DFT results

With DFT (PBEsol), we obtain for ZnSc3AsTe4 (P1) an enthalpy of formation of -0.72 eV per atom.

With r2SCAN meta-GGA, we obtain for IrNi8 (I4/mmm) an isotropic aggregate V<sub>S</sub> of 3.156 km s⁻¹ and an elastic-constant Debye temperature T<sub>D</sub> of 470.8 K.

With WC, we obtain for ZrWMn4 (F-43m) a calculated E<sub>g</sub> of 0.00 eV.

With PET-OMat-S (machine-learned potential), we obtain for Fe<sub>2</sub>Mn (C2/m) a mean atomic volume of 11.2 A^3/atom.

With r²SCAN+rVV10, we obtain for ordered Sn<sub>0.5</sub>Ge<sub>0.5</sub>S<sub>0.5</sub>Se<sub>0.5</sub> (P2<sub>1</sub>/m) (biaxial ε<sub>∥</sub> = +1%, (001) plane) a strain energy of 1.109 meV atom⁻¹ and a mean in-plane stress (negative in compression) of 0.822 GPa.

Calculations on La<sub>2</sub>HfRh<sub>4</sub>Ge<sub>3</sub> (P-4m2) (biaxial ε<sub>∥</sub> = +1%, (100) plane) with r2SCAN meta-GGA yield a unit cell dimension c of 10.97 Å, a ρ of 9.315 g/cm³, an average nearest-neighbor distance of 2.673 Å, a minimum distance from Hf to its nearest neighbors of 2.624 Å, a distance from Hf to its farthest first-shell neighbor of 2.647 Å and a perpendicular strain ε<sub>⊥</sub> along the (100) normal of -1.091 %.

Calculations on Fe3CoPt2 (P2/m) (-1.2% biaxial strain in the (010) plane) with DFT (PBEsol) yield a net magnetic moment μ of 1.79 μ_B/atom.

Calculations on Gd4SnPTe2 (Cmmm) (P2/m order with 62% unlike pairs) with PET-OMat-S (machine-learned potential) yield an energy measured from that of the P2/m ordering with an unlike-pair fraction of 46% of 33.13 meV atom⁻¹.

Calculations on LaLuPBi (R3m) with WC (remark: doubtful: it includes the strain energy of another functional's geometry) yield an enthalpy of formation of -1.19 eV per atom.

Calculations on Pb3SnHg2Te6 (Cmmm) with MACE-MPA-0 (machine-learned potential) yield a bulk modulus B of 36 GPa.

Calculations on Ba<sub>3</sub>Mn<sub>2</sub>O<sub>3</sub>S<sub>4</sub> (P6<sub>3</sub>) with DFT (PBEsol) yield a mean atomic volume of 20.9 A^3/atom.

Calculations on Zn<sub>3</sub>Mg<sub>3</sub>Se<sub>2</sub>Te<sub>4</sub> (Cm) (at the lattice parameters of Cd<sub>3</sub>Mg<sub>3</sub>Se<sub>2</sub>Te<sub>4</sub>) with DFT (PBEsol) yield a CBM effective mass of 0.11 m₀.

Calculations on cubic K2TeBr6 (Fm-3m) (-2% uniaxial strain along [001]) with r2SCAN meta-GGA yield a calculated direct band gap of 2.372 eV.

With HSE06+D3, we obtain for GaBiS (C2/m) a calculated direct band gap of 0.776 eV.

With MACE-MPA-0 (machine-learned potential), we obtain for CdGa<sub>4</sub>S<sub>7</sub> (C2/c) (remark: without LO-TO splitting) a top zone-centre optical mode of 373 cm^-1.

With HSE06 hybrid DFT, we obtain for CaVSe3 (Pnma) an electronic density of states near the Fermi level (within about 0.4 eV) of 0.160 states/eV per atom, a spin polarisation near the Fermi level of 46.94 % and a largest local magnetic moment (spin contribution) of 1.830 μ_B.